{"formula": "TiN(111) with a full NH adlayer extending the nitrogen sublattice", "case": "Ti atom (in C9H21O3Ti; bonded to 3 O, and to N of the surface) of the adsorbed product of the step N-H* + Ti(OiPr)4 → N-Ti(OiPr)3* + iPrOH, coverage 1.08 per nm²", "xc": "RPBE ΔSCF on r²SCAN+rVV10 geometries", "remark": "its lab check passed, but had no case like this; an idealized termination; its calibration, in a metal, may not carry over; the product may have lower forms; less sure for a transition metal in a compound", "Ti 2p3/2 BE (vs. E_F, one-point calibration to experiment) [eV]": 455.98}